Task: estimate the hybrid DFT (HSE06) result for In on Hf's site next to Nb on Hf's site in monoclinic HfO2 (P21/c) (charge +1, spin 1/2, about C1 symmetry, nucleus: O with 3 Hf at 2.04 to 2.19 Å, 2.71 Å from the atom with the most spin).
Answer: isotropic ¹⁷O hyperfine constant A$_{iso}$ -10.6 MHz, uniaxial hyperfine constant b of the oxygen-17 nucleus (A∥ = a + 2b) -9.83 MHz, local spin population from Voronoi analysis 0.055 electrons, s-orbital spin population in the atom's PAW sphere 0.002 electrons and PAW-sphere p spin population of the atom 0.051 electrons

Task: estimate the hybrid DFT (HSE06) result for an Al–C defect pair (AlZr–CO) in monoclinic ZrO$_2$ (charge +2, spin 1/2, on the O site with 3 Zr at a mean 2.09 Å, about C1 symmetry, nucleus: O with 1 Al at 1.88 Å and 3 Zr at 2.19 to 2.30 Å, 2.72 Å from the atom with the most spin).
Answer: isotropic ¹⁷O hyperfine constant A$_{iso}$ -8.08 MHz, uniaxial hyperfine constant b of the oxygen-17 nucleus (A∥ = a + 2b) -2.23 MHz, local spin population from Voronoi analysis 0.014 electrons, s-orbital spin population in the atom's PAW sphere 0.001 electrons and PAW-sphere p spin population of the atom 0.009 electrons